DFT (PBEsol) run on Fe2Co3Pt3 (space group P-4m2), +1.5% shear strain between [001] and [100] finished: mean density of states in a window of roughly ±0.2 eV centred on EF = 0.842 states/eV per atom, spin polarization ratio near the Fermi energy = -43.10 %, largest single-site spin moment (m_max) = 2.954 μB, elastic strain energy = 1.264 meV per atom, shear component of the stress tensor = 2.117 GPa
DFT (r2SCAN) run on TiCo intermetallic (space group Pm-3m, No. 221) (remark: doubtful) finished: net magnetization = 0.43 Bohr magnetons per atom
DFT (PBE) run on ordered WSe0.5Te1.5 (space group P-3m1, No. 164) finished: electron effective mass m* = 0.53 m0
EAM (force field) run on MoCo8Ni intermetallic (space group P3m1, No. 156) finished: stiffness matrix element C44 = 40.77 GPa